Computed values

At the DFT-HSE06 level, molecular N₂ at an interstitial site in a-InGaZnO₄ generated with a cooling rate of 270 K/ps (at the edge of a void, where it stays intact as N₂ at net charge 0, one N attached to Zn at 2.41 Å and the other with no metal neighbor, electron chemical potential at the CBM, N₂ gas reservoir) (remark: a learned potential made the glass; not checked against measurements; without dispersion; one site in one model; includes a lasting rearrangement of the glass) shows a formation energy (charge 0) of 1.49 eV.

At the RPBE//rev-vdW-DF2 level, Ru(10-11) with adsorbed CCCC (remark: the same calculation in rev-vdW-DF2 missed its lab check) shows a formation energy (against CH4(g) and H2(g)) of 6.68 eV.